DFT results

HISS gives the (11-20) surface plane of Nb4AlSiC2 (P-6m2) (7.8 Å thick) an E_vac − EF of 3.79 eV.

TASK gives a (10-10) thin film of PdAuSb2 (about 15 Å thick, with arsenic in place of the outermost antimony) a calculated band gap of 0.00 eV.

HSE06+D3(BJ) gives a neutral Se vacancy (next to 3 Mo) in Mo3ReS4Se4 (Pmm2) (24-atom cell) an electronic density of states near the Fermi level (within about 0.4 eV) of 0.218 states/eV per atom.

r2SCAN+SOC predicts that Cr2PtRh5 (P4/mmm) (large pair separation) has an electronic density of states near the Fermi level (within about 0.4 eV) of 1.023 states/eV per atom, a total magnetic moment per cell of 7.633 Bohr magnetons, a maximum atom-resolved spin moment of 2.883 Bohr magnetons and a maximum absolute local orbital moment of 0.072 Bohr magnetons.

r²SCAN gives a neutral Ga-on-Si antisite in Sc3NiGa3Si2 (P31m) (27-atom cell) an electronic density of states near the Fermi level (within about 0.4 eV) of 0.405 states/eV per atom.

r²SCAN predicts that ZrPtNi4 (F-43m) has a heat of formation of -0.50 eV atom⁻¹.

r²SCAN gives a substitutional tantalum impurity at the aluminum site (TaAl) in nickel aluminate (I4_1/amd) (substitution level 1/8) a substitution energy E_sub of 0.77 eV.

HSE06+D3 gives a 2D sheet of BaSeS (Cmcm) (1L nanosheet) an energy of cleavage of 0.25 J/m^2.

r2SCAN+rVV10 gives a substitutional bismuth impurity at the tin site (BiSn) in CoB2SnO6 (R-3) (substitution level 1/4) a total magnetic moment per cell of 13 Bohr magnetons and a maximum atom-resolved spin moment of 2.773 Bohr magnetons.

GGA-PBEsol predicts that Ti3Mn5 (Im-3m) has an electronic density of states near the Fermi level (within about 0.4 eV) of 0.993 states/eV per atom.

GGA-PBEsol gives a substitutional lanthanum impurity at the hafnium site (La(Hf)) in cubic hafnium pyrovanadate (Pa-3) (substitution level 1/4) a total magnetic moment per cell of 1 Bohr magnetons and a maximum atom-resolved spin moment of 0.047 Bohr magnetons.

rVV10 gives a 2D sheet of Mg2Al2Se3Te2 (P-3m1) (1L nanosheet) a hole effective mass mh* harmonically averaged over directions of 1.449 m₀.

r2SCAN+SOC predicts that Hf3AlCN (P-3m1) has an electronic density of states near the Fermi level (within about 0.4 eV) of 0.326 states/eV per atom.

DFT-LDA gives MgCd4SeTe4 (Cm) a hole effective mass mh* harmonically averaged over directions of 0.176 m₀.

MACE-MPA-0 (machine-learned potential) predicts that Al3InO6 (Cm) has an average volume per atom of 10.9 Å3/atom.

PET-OMAD-S (machine-learned potential) predicts that Y5AuTe4 (I4/m) has a lowest optical phonon frequency at Γ (imaginary shown as negative) of 48.55 cm⁻¹.